Calculated properties

| Compound | Space group | Case | Theory | Remark | Result |
|---|---|---|---|---|---|
| clean (10-10)-oriented AlN surface | - | Cl atom (bonded to Al of the surface) of reacted MoO2Cl2 (split into ClMoO2 (on Al and N) and Cl (on Al)), at a coverage of 1.08/nm² | r²SCAN ΔSCF on r²SCAN+rVV10 geometries | not checked against measurements; other products may be lower | Cl 2p3/2 binding energy shift relative to Cl bonded to Mo in gas-phase MoO₂Cl₂ -3.75 eV; Cl 2p3/2 initial-state shift vs. Mo-bound Cl in MoO₂Cl₂(g) -2.84 eV; screening term in ΔEB(Cl 2p3/2) relative to Mo-bound Cl in MoO₂Cl₂(g) -0.91 eV |
| amorphous InGaZnO₄ | - | Ga atom (bonded to 5 O; to 4 O without the defect; 2.44 Å from the defect) at interstitial H (charge -1; as a hydroxyl; nearest metals Zn at 2.4 Å, Ga at 2.4 Å, Zn at 2.7 Å, In at 3.1 Å and In at 3.3 Å) | DFT-r2SCAN | not checked against measurements; a learned potential made the glass; metals trap two of the electrons, and in HSE06 such forms are almost never as stable as charge +1; includes a lasting rearrangement of the glass; without the cell's charged background, about 0.2 eV higher per unit of positive charge; with the core hole its sign may differ | initial-state Ga 1s core-level shift (CLS) from the mean Ga binding energy in the defect-free film 0.08 eV; initial-state Ga 1s core-level binding energy shift relative to the same atom in the defect-free structure 0.01 eV |
| the gas-phase reaction Al(CH3CH(CH2)CH3)2Cl → Al(CH3CH(CH2)CH3)(CH3)Cl + CH3CHCH2 | - | - | CCSD(T)//PBE0-D3(BJ) | the same calculation in ωB97M-V missed its lab check on main-group barriers | enthalpy of activation at 298 K for a single step 153.2 kJ mol⁻¹ |
| Ru | P63/mmc | under a constant hydrostatic pressure of 8 GPa, in tension along [0001], other stresses relaxed, stress and strain counted from the hydrostatic state | DFT-r2SCAN | past the first instability in r2SCAN | separation of the neighboring ruthenium atoms pulled apart most under tensile loading to 25% strain 3.034 Å |
| Bi-substituted Si₃Ge (P-4m2, 4.17% of the Si sublattice, dopant concentration 1.5×10²¹ cm⁻³) | - | ordered alloy, periodic array of neutral dopants, site beside 2 Si and 2 Ge, at the undoped r2SCAN lattice, site symmetry mm2, no spin-orbit coupling | HSE06 on r²SCAN geometries | this method missed its lab check; another form is close in energy, and other methods may prefer it; the sampled k-points may miss some valleys | conductivity effective mass of the undoped host with an equal electron concentration in jellium 0.438 m_e; unscreened plasma frequency of the undoped host with the same number of electrons in a jellium background 2.18 eV |
| third transition state in the aqueous cleavage of the Si-O bond of Si-OH at a corner of the cage Si4O6, whose other corners bear H (a cluster model of SiO2) by HF | - | 3 further explicit waters, etchant at 1 mol/L, associative path; at this point: Si-O forms | ωB97M-V/SMD//B3LYP-D4 | - | Wiberg bond index (WBI) for the Si-O bond to the departing group 0.46; charge of the central Si in Knizia's intrinsic atomic orbital scheme 1.91 e; q_IAO(leaving O) -0.69 e; Wiberg bond index (WBI) for the incipient Si–O bond 0.06 |
| isolated S⁰–Cs⁰ atom pair | - | different orbitals for different spins, lowest state found | scalar-relativistic r²SCAN | - | ⟨S²⟩ at 2 Å 0.76; ⟨S²⟩ at 2.2 Å 0.76; ⟨S²⟩ at 2.4 Å 0.76 |
| bulk solid CuO | P21/c | etch reaction CuO(s) + 2 HCOOH(g) → Cu(HCOO)2(g) + H2O(g) | rev-vdW-DF2//r²SCAN+rVV10 | only r2SCAN+rVV10 has a lab check's verdict; r2SCAN+rVV10 distorts this crystal's cell | energy of the overall reaction per atom removed 0.71 eV |